First-principles data

Q: What does r2SCAN+D4 give for HgICl (Pmc2_1, No. 26)?
A: The volumetric mass density is 5.89 g/cm³ and the decomposition energy (negative if stable) is 39 meV atom⁻¹.

Task: estimate the r2SCAN+rVV10 result for Cu4BaAs2 (R-3m, No. 166).
Answer: volumetric mass density 7.30 g/cm³, decomposition energy (negative if stable) 47 meV atom⁻¹, cohesive energy (E_coh) 3.96 eV atom⁻¹ and D(E_F) 0.24 per eV per atom

Task: estimate the r²SCAN result for SrCaTi2O6 (Ama2).
Answer: volumetric mass density 4.57 g/cm³, decomposition energy (negative if stable) 14 meV atom⁻¹ and cohesive energy (E_coh) 6.47 eV atom⁻¹

Task: estimate the r2SCAN+D4 result for IClF2 (Pnma, No. 62).
Answer: volumetric mass density 3.58 g/cm³ and decomposition energy (negative if stable) 98 meV atom⁻¹

Task: estimate the r²SCAN result for Ag2Sc (I4/mmm, No. 139).
Answer: volumetric mass density 7.78 g/cm³, decomposition energy (negative if stable) -55 meV atom⁻¹, cohesive energy (E_coh) 3.55 eV atom⁻¹ and D(E_F) 0.37 per eV per atom

Q: What does r²SCAN give for NaTeO3 (R3)?
A: The volumetric mass density is 5.24 g/cm³, the decomposition energy (negative if stable) is 104 meV atom⁻¹ and the cohesive energy (E_coh) is 3.69 eV atom⁻¹.

Task: estimate the PBEsol result for Rh3YB2 (P6/mmm, No. 191).
Answer: volumetric mass density 9.02 g/cm³ and D(E_F) 0.36 per eV per atom

Q: What does r2SCAN+D4 give for LuBiTe3 (R3m)?
A: The volumetric mass density is 7.49 g/cm³ and the decomposition energy (negative if stable) is 23 meV atom⁻¹.

Q: What does r²SCAN give for BiCaO2Cl (P2_1/m, No. 11)?
A: The volumetric mass density is 5.30 g/cm³, the decomposition energy (negative if stable) is 18 meV atom⁻¹ and the cohesive energy (E_coh) is 4.49 eV atom⁻¹.

Task: estimate the r²SCAN result for Be2Li2SiTe5 (P1, No. 1).
Answer: volumetric mass density 4.41 g/cm³ and cohesive energy (E_coh) 3.22 eV atom⁻¹

Q: What does r²SCAN give for BaS (Cmcm, No. 63)?
A: The volumetric mass density is 4.57 g/cm³, the decomposition energy (negative if stable) is 134 meV atom⁻¹ and the cohesive energy (E_coh) is 4.79 eV atom⁻¹.
Experiment gives BaS (Fm-3m) a density of 4.25 g/cm³ (given as specific gravity) and a cohesive energy of 226 kcal/mol (298 K).

Task: estimate the r²SCAN result for Ir5TiMg2B2 (P4/mbm, No. 127).
Answer: volumetric mass density 13.59 g/cm³, decomposition energy (negative if stable) 2 meV atom⁻¹, cohesive energy (E_coh) 6.27 eV atom⁻¹ and D(E_F) 0.21 per eV per atom

Q: What does r2SCAN+rVV10 give for Cs2TeI6 (Fm-3m, No. 225)?
A: The volumetric mass density is 4.81 g/cm³, the decomposition energy (negative if stable) is -81 meV atom⁻¹ and the cohesive energy (E_coh) is 2.37 eV atom⁻¹.
Experiment gives it a density of 4.83 g/cm³ (K2PtCl6 type, calculated from X-ray cell, X-ray powder diffraction).

Q: What does r2SCAN+rVV10 give for InN (F-43m, No. 216)?
A: The volumetric mass density is 6.91 g/cm³, the decomposition energy (negative if stable) is 13 meV atom⁻¹, the cohesive energy (E_coh) is 3.86 eV atom⁻¹ and the D(E_F) is 0.00 per eV per atom.
In the lab, it shows a density of 6.97 g/cm³ (cubic, X-ray). In the lab, InN (P63mc) shows a cohesive energy of 175.2 kcal/mol.

Q: What does r²SCAN give for CsCdN3O6 (R3, No. 146)?
A: The volumetric mass density is 3.93 g/cm³, the decomposition energy (negative if stable) is 101 meV atom⁻¹ and the cohesive energy (E_coh) is 3.73 eV atom⁻¹.

Task: estimate the r2SCAN+D4 result for ordered W0.5Mo0.5Te2 (Pmma, No. 51).
Answer: volumetric mass density 8.44 g/cm³ and decomposition energy (negative if stable) 14 meV atom⁻¹

Q: What does r2SCAN+rVV10 give for BiPbLu (P4/nmm, No. 129)?
A: The volumetric mass density is 11.42 g/cm³, the decomposition energy (negative if stable) is 177 meV atom⁻¹, the cohesive energy (E_coh) is 3.85 eV atom⁻¹ and the D(E_F) is 0.44 per eV per atom.

Task: estimate the PBEsol result for Ba3W2O9 (R-3c).
Answer: volumetric mass density 7.56 g/cm³

Task: estimate the r²SCAN result for Hf2ON2 (Ibca, No. 73).
Answer: volumetric mass density 10.51 g/cm³, decomposition energy (negative if stable) 10 meV atom⁻¹ and cohesive energy (E_coh) 7.49 eV atom⁻¹

Task: estimate the r2SCAN+rVV10 result for BiIn (P4/nmm, No. 129).
Answer: volumetric mass density 8.82 g/cm³, decomposition energy (negative if stable) 12 meV atom⁻¹, cohesive energy (E_coh) 2.62 eV atom⁻¹ and D(E_F) 0.23 per eV per atom

Q: What does r²SCAN give for Pt3AgO6 (Cmmm, No. 65)?
A: The volumetric mass density is 11.21 g/cm³, the decomposition energy (negative if stable) is -18 meV atom⁻¹, the cohesive energy (E_coh) is 4.28 eV atom⁻¹ and the D(E_F) is 0.23 per eV per atom.

Task: estimate the r2SCAN+rVV10 result for BiCsTe (P4/nmm, No. 129).
Answer: volumetric mass density 6.24 g/cm³, decomposition energy (negative if stable) 234 meV atom⁻¹, cohesive energy (E_coh) 2.48 eV atom⁻¹ and D(E_F) 0.30 per eV per atom

Q: What does r²SCAN give for Li2Ge2O5 (Ccc2)?
A: The volumetric mass density is 3.52 g/cm³, the decomposition energy (negative if stable) is 26 meV atom⁻¹ and the cohesive energy (E_coh) is 4.79 eV atom⁻¹.

Q: What does r²SCAN give for NaI3Br3 (P1, No. 1)?
A: The volumetric mass density is 4.04 g/cm³, the decomposition energy (negative if stable) is 18 meV atom⁻¹ and the cohesive energy (E_coh) is 1.81 eV atom⁻¹.

Q: What does r²SCAN give for Th2Y2Yb (R-3m, No. 166)?
A: The volumetric mass density is 8.19 g/cm³, the decomposition energy (negative if stable) is 25 meV atom⁻¹, the cohesive energy (E_coh) is 4.41 eV atom⁻¹ and the D(E_F) is 1.16 per eV per atom.

Q: What does r²SCAN give for KAuF6 (R-3)?
A: The volumetric mass density is 4.98 g/cm³, the decomposition energy (negative if stable) is -124 meV atom⁻¹ and the cohesive energy (E_coh) is 2.89 eV atom⁻¹.

Q: What does r²SCAN give for Th2AsS (P4/mmm, No. 123)?
A: The volumetric mass density is 9.34 g/cm³, the decomposition energy (negative if stable) is 21 meV atom⁻¹, the cohesive energy (E_coh) is 6.23 eV atom⁻¹ and the D(E_F) is 0.62 per eV per atom.

Task: estimate the r2SCAN+rVV10 result for Hg3ZrSe2Cl6 (P21/c).
Answer: volumetric mass density 5.47 g/cm³, decomposition energy (negative if stable) -34 meV atom⁻¹ and cohesive energy (E_coh) 3.07 eV atom⁻¹
As measured, Hg3ZrSe2Cl6 (phase not stated) has a density of 5.42 g/cm³ (calculated from lattice parameters, X-ray density).

Task: estimate the r2SCAN+rVV10 result for GaZnSbTe (R3m, No. 160).
Answer: volumetric mass density 5.63 g/cm³, decomposition energy (negative if stable) 25 meV atom⁻¹ and cohesive energy (E_coh) 2.85 eV atom⁻¹

Q: What does r²SCAN give for ThSi4O10 (P4/ncc, No. 130)?
A: The volumetric mass density is 3.64 g/cm³, the decomposition energy (negative if stable) is 138 meV atom⁻¹ and the cohesive energy (E_coh) is 6.66 eV atom⁻¹.

Q: What does r²SCAN give for InZn2CsTe4 (Ama2, No. 40)?
A: The volumetric mass density is 4.99 g/cm³ and the cohesive energy (E_coh) is 2.58 eV atom⁻¹.

Task: estimate the r2SCAN+rVV10 result for NbBr2Cl3 (C2/m).
Answer: volumetric mass density 3.57 g/cm³, decomposition energy (negative if stable) 3 meV atom⁻¹ and cohesive energy (E_coh) 3.63 eV atom⁻¹